{"compound": "amorphous-phase InGaZnO4", "system": "O atom (bonded to 1 In, 1 Ga and 2 Zn at 1.85 to 2.22 Å), defect-free, quenched sample 6", "method": "DFT (r2SCAN)", "remark": "such values missed their lab check; a learned potential made the glass", "quadrupole coupling C_Q of ¹⁷O [MHz]": 2.71, "field-gradient asymmetry η": 0.64}
{"compound": "amorphous Ga-Zn oxide (Ga:Zn = 1:2)", "system": "O atom (bonded to 2 Ga and 2 Zn at 1.87 to 2.21 Å), defect-free, quenched sample 2", "method": "LAK on r2SCAN geometries", "remark": "such values missed their lab check; a learned potential made the glass", "quadrupole coupling C_Q of ¹⁷O [MHz]": 1.42}
{"compound": "amorphous Ga-Zn oxide (Ga:Zn = 5:1)", "system": "O atom (bonded to 3 Ga; 3.64 Å from the defect) at interstitial H (charge -1; as H on metal; nearest metals Ga at 1.7 Å, Ga at 2.0 Å, Ga at 2.5 Å, Zn at 2.9 Å and Ga at 3.1 Å)", "method": "HSE06 on r2SCAN geometries", "remark": "such values missed their lab check; a learned potential made the glass; usually not the lowest form at this charge", "quadrupole coupling C_Q of ¹⁷O [MHz]": 4.80}
{"compound": "amorphous Ga2O3", "system": "O atom (bonded to 3 Ga; 3.26 Å from the defect) at an O vacancy (charge 0; the missing O was bonded to 3 Ga; nearest metals Ga at 1.1 Å, Ga at 1.7 Å, Ga at 2.6 Å, Ga at 3.1 Å and Ga at 3.5 Å)", "method": "LAK on r2SCAN geometries", "remark": "such values missed their lab check; a learned potential made the glass", "quadrupole coupling C_Q of ¹⁷O [MHz]": 6.38}
{"compound": "amorphous InZnO_x (In/Zn = 1/2)", "system": "O atom (bonded to 4 Zn; 3.25 Å from the defect) at an O vacancy (charge 0; the missing O was bonded to 1 In and 3 Zn; nearest metals In at 1.9 Å, Zn at 2.0 Å, Zn at 2.5 Å, Zn at 2.6 Å and Zn at 3.3 Å)", "method": "DFT (r2SCAN)", "remark": "such values missed their lab check; a learned potential made the glass; the structure isn't a minimum in HSE06; includes a lasting rearrangement of the glass; the sign means little, as η is near 1", "quadrupole coupling C_Q of ¹⁷O [MHz]": -2.46, "field-gradient asymmetry η": 0.92}
{"compound": "amorphous indium gallium zinc oxide with an atomic ratio of In:Ga:Zn = 5:1:3", "system": "O atom (bonded to 2 In and 1 Zn at 1.95 to 2.14 Å), defect-free, quenched sample 2", "method": "r2SCAN with semicore states", "remark": "such values missed their lab check; a learned potential made the glass", "quadrupole coupling C_Q of ¹⁷O [MHz]": 4.51}
{"compound": "amorphous indium gallium zinc oxide with an atomic ratio of In:Ga:Zn = 3:1:1", "system": "O atom (bonded to 1 In, 1 Ga and 1 Zn; 3.39 Å from the defect) at an O vacancy (charge +2; the missing O was bonded to 1 In and 3 Zn; nearest metals Zn at 2.2 Å, Zn at 2.6 Å, In at 2.7 Å, Zn at 2.7 Å and Zn at 3.3 Å)", "method": "DFT (r2SCAN)", "remark": "such values missed their lab check; a learned potential made the glass", "quadrupole coupling C_Q of ¹⁷O [MHz]": 4.90, "field-gradient asymmetry η": 0.71}
{"compound": "amorphous indium gallium zinc oxide with an atomic ratio of In:Ga:Zn = 1:1:4", "system": "O atom (bonded to 1 In and 3 Zn at 1.89 to 2.48 Å), defect-free, quenched sample 4", "method": "DFT (r2SCAN)", "remark": "such values missed their lab check; a learned potential made the glass", "quadrupole coupling C_Q of ¹⁷O [MHz]": 3.77, "field-gradient asymmetry η": 0.56}
{"compound": "amorphous indium gallium zinc oxide with an atomic ratio of In:Ga:Zn = 2:3:1", "system": "O atom (bonded to 2 In, 1 Ga and 1 Zn; 3.99 Å from the defect) at interstitial H (charge -1; as H on metal; nearest metals Ga at 1.8 Å, In at 2.0 Å, Ga at 2.8 Å, Ga at 3.0 Å and Ga at 3.2 Å)", "method": "DFT (r2SCAN)", "remark": "such values missed their lab check; a learned potential made the glass; usually not the lowest form at this charge", "quadrupole coupling C_Q of ¹⁷O [MHz]": -3.44, "field-gradient asymmetry η": 0.45}
{"compound": "amorphous indium gallium zinc oxide with an atomic ratio of In:Ga:Zn = 4:2:3", "system": "O atom (neighbours Zn at 1.89 Å (which has 3 O), Zn at 1.99 Å (4 O), Zn at 2.09 Å (4 O), In at 2.17 Å (5 O); 2.84 Å from the defect) at an O vacancy holding one H (charge +1; as H on metal; the missing O was bonded to 1 In, 1 Ga and 1 Zn; nearest metals Ga at 1.8 Å, In at 2.1 Å, Zn at 2.4 Å, In at 3.2 Å and Zn at 3.3 Å)", "method": "DFT (r2SCAN)", "remark": "such values missed their lab check; a learned potential made the glass", "quadrupole coupling C_Q of ¹⁷O [MHz]": -1.69, "field-gradient asymmetry η": 0.75}
{"compound": "amorphous In-Ga-Zn oxide (In:Ga:Zn = 1:2:1)", "system": "O atom (bonded to 2 Ga and 1 Zn; 3.37 Å from the defect) at an O vacancy holding one H (charge +1; as H on metal; the missing O was bonded to 1 In and 2 Ga; nearest metals Ga at 1.9 Å, In at 2.0 Å, Ga at 2.9 Å, In at 3.1 Å and Zn at 3.3 Å)", "method": "HSE06 on r2SCAN geometries", "remark": "such values missed their lab check; a learned potential made the glass; includes a lasting rearrangement of the glass", "quadrupole coupling C_Q of ¹⁷O [MHz]": 5.53}
{"compound": "amorphous In-Zn oxide (In:Zn = 1:3)", "system": "O atom (bonded to 3 Zn at 1.89 to 1.93 Å), defect-free, quenched sample 3", "method": "r2SCAN with semicore states", "remark": "such values missed their lab check; a learned potential made the glass", "quadrupole coupling C_Q of ¹⁷O [MHz]": 3.76}
{"compound": "amorphous InZnO_x (In/Zn = 2/1)", "system": "O atom (bonded to 2 In and 2 Zn; 3.67 Å from the defect) at interstitial H (charge -1; as H on metal; nearest metals Zn at 1.6 Å, In at 2.1 Å, In at 3.1 Å, In at 3.6 Å and Zn at 3.6 Å)", "method": "DFT (r2SCAN)", "remark": "such values missed their lab check; a learned potential made the glass; usually not the lowest form at this charge", "quadrupole coupling C_Q of ¹⁷O [MHz]": 2.69, "field-gradient asymmetry η": 0.66}
{"compound": "amorphous InZnO_x (In/Zn = 1/1)", "system": "O atom (bonded to 4 In; 3.01 Å from the defect) at an O vacancy holding one H (charge -1; as H on metal; the missing O was bonded to 3 In and 1 Zn; nearest metals In at 1.7 Å, In at 2.3 Å, In at 2.5 Å, In at 2.5 Å and Zn at 3.5 Å)", "method": "DFT (r2SCAN)", "remark": "such values missed their lab check; a learned potential made the glass; it may ionize in a larger cell; metals trap two of the electrons, and in HSE06 such forms are almost never as stable as charge +1", "quadrupole coupling C_Q of ¹⁷O [MHz]": 1.71, "field-gradient asymmetry η": 0.64}
{"compound": "amorphous indium gallium zinc oxide with an atomic ratio of In:Ga:Zn = 1:3:2", "system": "O atom (bonded to 1 In, 1 Ga and 2 Zn; 3.67 Å from the defect) at interstitial H (charge -1; as a hydroxyl; nearest metals Ga at 2.3 Å, Zn at 2.6 Å, Ga at 2.7 Å, Zn at 2.9 Å and Zn at 3.3 Å)", "method": "LAK on r2SCAN geometries", "remark": "such values missed their lab check; a learned potential made the glass; metals trap two of the electrons, and in HSE06 such forms are almost never as stable as charge +1", "quadrupole coupling C_Q of ¹⁷O [MHz]": -2.59}
{"compound": "amorphous InGaO_x (In/Ga = 1/1)", "system": "O atom (bonded to 1 In and 2 Ga at 1.85 to 2.23 Å), defect-free, quenched sample 3", "method": "r2SCAN with semicore states", "remark": "such values missed their lab check; a learned potential made the glass", "quadrupole coupling C_Q of ¹⁷O [MHz]": 6.17}
{"compound": "amorphous InGaO_x (In/Ga = 1/2)", "system": "O atom (bonded to 1 In and 2 Ga; 3.44 Å from the defect) (the higher in coupling of 2 such) at an O vacancy (charge +2; the missing O was bonded to 1 In and 2 Ga; nearest metals Ga at 1.7 Å, Ga at 1.9 Å, In at 2.2 Å, In at 3.2 Å and Ga at 3.5 Å)", "method": "DFT (r2SCAN)", "remark": "such values missed their lab check; a learned potential made the glass", "quadrupole coupling C_Q of ¹⁷O [MHz]": 6.11, "field-gradient asymmetry η": 0.87}
{"compound": "amorphous indium gallium zinc oxide with an atomic ratio of In:Ga:Zn = 4:1:1", "system": "O atom (bonded to 3 In and 1 Zn; to 2 In and 1 Zn without the defect; 3.84 Å from the defect) at interstitial H (charge -1; as H on metal; nearest metals In at 1.8 Å, In at 2.5 Å, In at 2.9 Å, Zn at 3.3 Å and Zn at 3.5 Å)", "method": "HSE06 on r2SCAN geometries", "remark": "such values missed their lab check; a learned potential made the glass; usually not the lowest form at this charge; includes a lasting rearrangement of the glass", "quadrupole coupling C_Q of ¹⁷O [MHz]": -2.96}
{"compound": "amorphous indium gallium zinc oxide with an atomic ratio of In:Ga:Zn = 3:1:2", "system": "O atom (bonded to 1 In and 3 Zn; 3.17 Å from the defect) at an O vacancy holding two H (charge 0; as two H on metals; the missing O was bonded to 2 In and 1 Ga; nearest metals In at 1.8 Å, Ga at 2.1 Å, In at 2.4 Å, Ga at 3.1 Å and Zn at 3.4 Å)", "method": "HSE06 on r2SCAN geometries", "remark": "such values missed their lab check; a learned potential made the glass; includes a lasting rearrangement of the glass", "quadrupole coupling C_Q of ¹⁷O [MHz]": 2.90}
{"compound": "amorphous indium gallium zinc oxide with an atomic ratio of In:Ga:Zn = 5:1:6", "system": "O atom (neighbours Ga at 1.87 Å (which has 4 O), Zn at 2.01 Å (4 O), In at 2.09 Å (5 O); 2.37 Å from the defect) at an O vacancy (charge +2; the missing O was bonded to 2 In and 1 Zn; nearest metals Zn at 2.1 Å, In at 2.4 Å, In at 2.4 Å, Zn at 3.0 Å and In at 3.3 Å)", "method": "HSE06 on r2SCAN geometries", "remark": "such values missed their lab check; a learned potential made the glass; includes a lasting rearrangement of the glass", "quadrupole coupling C_Q of ¹⁷O [MHz]": 2.65, "field-gradient asymmetry η": 0.59}
{"compound": "amorphous indium gallium zinc oxide with an atomic ratio of In:Ga:Zn = 2:1:1", "system": "O atom (bonded to 2 In and 1 Ga; 2.86 Å from the defect) at an O vacancy (charge 0; the missing O was bonded to 2 In, 1 Ga and 1 Zn; nearest metals Ga at 1.7 Å, In at 2.0 Å, In at 2.2 Å, Zn at 2.2 Å and Zn at 3.1 Å)", "method": "HSE06 on r2SCAN geometries", "remark": "such values missed their lab check; a learned potential made the glass; it may ionize in a larger cell", "quadrupole coupling C_Q of ¹⁷O [MHz]": 3.38}
{"compound": "amorphous indium gallium zinc oxide with an atomic ratio of In:Ga:Zn = 2:2:1", "system": "O atom (bonded to 3 In and 1 Zn at 1.98 to 2.24 Å), defect-free, quenched sample 1", "method": "r2SCAN with semicore states", "remark": "such values missed their lab check; a learned potential made the glass; the sign means little, as η is near 1", "quadrupole coupling C_Q of ¹⁷O [MHz]": -1.56}
{"compound": "amorphous indium gallium zinc oxide with an atomic ratio of In:Ga:Zn = 3:2:1", "system": "O atom (bonded to 4 In at 2.06 to 2.18 Å), defect-free, quenched sample 1", "method": "DFT (r2SCAN)", "remark": "such values missed their lab check; a learned potential made the glass", "quadrupole coupling C_Q of ¹⁷O [MHz]": -2.10, "field-gradient asymmetry η": 0.83}
{"compound": "amorphous indium gallium zinc oxide with an atomic ratio of In:Ga:Zn = 1:3:6", "system": "O atom (bonded to 1 Ga and 3 Zn; 3.58 Å from the defect) at an O vacancy holding two H (charge +2; as one H on metal and a hydroxyl; the missing O was bonded to 1 In, 1 Ga and 2 Zn; nearest metals Ga at 1.9 Å, Zn at 2.0 Å, Zn at 2.2 Å, In at 3.1 Å and Ga at 3.5 Å)", "method": "LAK on r2SCAN geometries", "remark": "such values missed their lab check; a learned potential made the glass; the sign means little, as η is near 1", "quadrupole coupling C_Q of ¹⁷O [MHz]": 3.23}